Simulation summary

Within rev-vdW-DF2, TaCu₃SeS₃ (No. 160) (remark: doubtful: it includes the strain energy of another functional's geometry) is found to have a mixing energy relative to Cu₃TaS₄ and Cu₃TaSe₄ in the P4̄3m structure of -4.618 meV/atom.

TaCu₃Se₂S₂ (No. 35) was studied in PBE, where its mixing energy relative to Cu₃TaS₄ and Cu₃TaSe₄ in the P4̄3m structure equals -3.064 meV/atom.

Within PET-OMAD-S+D3(BJ) (machine-learned potential), TaCu₃Se₃S (No. 160) is found to have a mixing energy relative to Cu₃TaS₄ and Cu₃TaSe₄ in the P4̄3m structure of -3.387 meV/atom.